## monoclinic Zr5Se8 (Cm, no. 8)
r2SCAN+rVV10 results
atomic volume: 23.6 Å³ per atom

## tetragonal BaHgSnTe4 (P4/nbm, no. 125)
G0W0 from r2SCAN (with r2SCAN's spin-orbit coupling added) results
smallest direct bandgap in single-shot GW (G₀W₀) with spin–orbit effects: 1.17 eV
computed Eg,dir − Eg (G0W0+SOC): 0.00 eV